[r2SCAN] amorphous In-Ga-Zn oxide (In:Ga:Zn = 4:1:1), O atom (bonded to 3 In and 1 Zn; 3.93 Å from the defect) at interstitial H (charge -1; as a hydroxyl; nearest metals Zn at 2.4 Å, In at 2.6 Å, In at 2.7 Å, In at 3.0 Å and In at 3.3 Å) (remark: such values missed their lab check; a learned potential made the glass; metals trap two of the electrons, and in HSE06 such forms are almost never as stable as charge +1; includes a lasting rearrangement of the glass): ¹⁷O NMR quadrupolar coupling parameter C_Q = 3.40 MHz, quadrupolar asymmetry = 0.50
[LAK on r²SCAN geometries] amorphous In-Ga-Zn oxide (In:Ga:Zn = 2:1:2), O atom (bonded to 1 In, 1 Ga and 2 Zn; 3.41 Å from the defect) at an O vacancy with one H 2.3 Å away (charge -1; as H on metal; the missing O was bonded to 2 In and 1 Zn; the metals nearest to the vacant site are In at 1.6 Å, In at 1.8 Å, Zn at 2.3 Å, Zn at 2.8 Å and Zn at 3.3 Å) (remark: such values missed their lab check; a learned potential made the glass; metals trap two of the electrons, and in HSE06 such forms are almost never as stable as charge +1): ¹⁷O NMR quadrupolar coupling parameter C_Q = -1.58 MHz
[r2SCAN] amorphous In-Zn oxide (In:Zn = 2:1), O atom (bonded to 2 In and 2 Zn; 3.81 Å from the defect) at interstitial H (charge +1; as a hydroxyl; nearest metals Zn at 2.4 Å, In at 2.5 Å, In at 2.6 Å, In at 2.7 Å and Zn at 2.8 Å) (remark: such values missed their lab check; a learned potential made the glass): ¹⁷O NMR quadrupolar coupling parameter C_Q = 2.42 MHz, quadrupolar asymmetry = 0.73
[r2SCAN] amorphous phase of In-Ga-Zn-O with 3:2:1 cation stoichiometry, O atom (bonded to 2 In, 1 Ga and 1 Zn; 3.97 Å from the defect) at an O vacancy holding one H (charge +1; as H on metal; the missing O was bonded to 2 In and 1 Ga; nearest metals In at 1.9 Å, In at 2.1 Å, Ga at 2.7 Å, Ga at 3.1 Å and Ga at 3.4 Å) (remark: such values missed their lab check; a learned potential made the glass): ¹⁷O NMR quadrupolar coupling parameter C_Q = -2.76 MHz, quadrupolar asymmetry = 0.55
[r2SCAN] amorphous Ga-Zn oxide (Ga:Zn = 2:1), O atom (bonded to 2 Ga and 1 Zn; 2.59 Å from the defect) at interstitial H (charge -1; as H on metal; nearest metals Ga at 1.6 Å, Ga at 2.5 Å, Ga at 2.9 Å, Ga at 3.0 Å and Ga at 3.2 Å) (remark: such values missed their lab check; a learned potential made the glass; usually not the lowest form at this charge): ¹⁷O NMR quadrupolar coupling parameter C_Q = 4.89 MHz, quadrupolar asymmetry = 0.46
[r2SCAN] amorphous Ga2O3, O atom (bonded to 3 Ga; 2.89 Å from the defect) (the lower in coupling of 2 such) at interstitial H (charge -1; as a hydroxyl; nearest metals Ga at 2.5 Å, Ga at 2.6 Å, Ga at 2.9 Å, Ga at 3.2 Å and Ga at 3.2 Å) (remark: such values missed their lab check; a learned potential made the glass; it may ionize in a larger cell; metals trap two of the electrons): ¹⁷O NMR quadrupolar coupling parameter C_Q = 5.32 MHz, quadrupolar asymmetry = 0.41
[r2SCAN] amorphous In-Ga-O with In:Ga = 1:2, O atom (bonded to 2 In and 2 Ga; to 2 In and 1 Ga without the defect; 3.41 Å from the defect) at interstitial H (charge -1; as a hydroxyl; nearest metals In at 2.5 Å, In at 2.5 Å, In at 2.5 Å, Ga at 2.9 Å and Ga at 3.1 Å) (remark: such values missed their lab check; a learned potential made the glass; metals trap two of the electrons, and in HSE06 such forms are almost never as stable as charge +1; includes a lasting rearrangement of the glass): ¹⁷O NMR quadrupolar coupling parameter C_Q = 1.71 MHz, quadrupolar asymmetry = 0.71
[r2SCAN] amorphous phase of In-Ga-Zn-O with 1:4:1 cation stoichiometry, O atom (bonded to 1 In, 1 Ga and 1 Zn at 1.81 to 2.05 Å), defect-free, quenched sample 7 (remark: such values missed their lab check; a learned potential made the glass): ¹⁷O NMR quadrupolar coupling parameter C_Q = 5.57 MHz, quadrupolar asymmetry = 0.28